Simulation summary

monoclinic HfO2, vanadium-for-hafnium substitution, net spin 1 μB at charge 0 and 2 μB at charge -1; DD-r2SCAN (remark: such values missed their lab check); luminescence band width at 0 K for capture of an electron by the defect with charge 0: 0.62 eV